Computed values

| Crystal | Symmetry | System | Method | Nearest-neighbor distance averaged over all atoms [Å] | Distance between the top and bottom atomic planes of the slab [Å] | Shortest interatomic contact [Å] |
|---|---|---|---|---|---|---|
| CuPdBiSe3 | P212121 | (001) surface, 13.3 Å film | HSE06 | 2.452 | 11.42 | 2.335 |